compound, space group, method, result
CoAuF6, P-1, r2SCAN+U+rVV10, Co phonon band center 259 1/cm; Au phonon band center 149 1/cm; F phonon band center 318 1/cm
defect chalcopyrite CdGa2Se4, I-4, r2SCAN+rVV10, Cd phonon band center 101 1/cm; Ga phonon band center 178 1/cm; Se phonon band center 153 1/cm
Co2FeAl, Fm-3m, r²SCAN, Co phonon band center 228 1/cm; Fe phonon band center 238 1/cm; Al phonon band center 330 1/cm
sulfohalite (Na₆(SO₄)₂ClF), -, r²SCAN, Na phonon band center 193 1/cm; S phonon band center 684 1/cm; Cl phonon band center 138 1/cm; O phonon band center 493 1/cm; F phonon band center 296 1/cm
Ca3IrO6, P21/c, r²SCAN, Ca phonon band center 217 1/cm; Ir phonon band center 200 1/cm; O phonon band center 413 1/cm
InGa7As8, F-43m, r²SCAN, In phonon band center 134 1/cm; Ga phonon band center 172 1/cm; As phonon band center 185 1/cm
BaSnP2Se8, P-3, r2SCAN+rVV10, Ba phonon band center 58 1/cm; Sn phonon band center 117 1/cm; P phonon band center 357 1/cm; Se phonon band center 127 1/cm
CuAlP₂S₆, R3, r2SCAN+rVV10, Cu phonon band center 131 1/cm; Al phonon band center 258 1/cm; P phonon band center 411 1/cm; S phonon band center 262 1/cm